Simulation summary

Within PBEsol on r²SCAN geometries, Re on Ta's site in amorphous Ni50Ta50 (mean over sites) (remark: not checked against measurements; a learned potential made the glass; only 2 sites gave a value; sites were chosen for an easy hop of the host's atom) is found to have a binding energy to a neighboring Ta vacancy (positive = attractive) of -0.57 eV and a migration energy for exchange with a neighbouring Ta vacancy of 0.74 eV.

substitutional platinum on an tantalum site in a-Ni50Ta50 (mean over sites) was studied in PBEsol on r²SCAN geometries (remark: not checked against measurements; a learned potential made the glass; only 2 sites gave a value; sites were chosen for an easy hop of the host's atom), where its binding energy to a neighboring Ta vacancy (positive = attractive) equals -0.27 eV and its migration energy for exchange with a neighbouring Ta vacancy equals 0.63 eV.

Within RPBE on r²SCAN geometries, substitutional tin on an tantalum site in a-Ni50Ta50 (mean over sites) (remark: not checked against measurements; a learned potential made the glass; only 2 sites gave a value; sites were chosen for an easy hop of the host's atom) is found to have a binding energy to a neighboring Ta vacancy (positive = attractive) of 0.57 eV and a migration energy for exchange with a neighbouring Ta vacancy of 0.20 eV.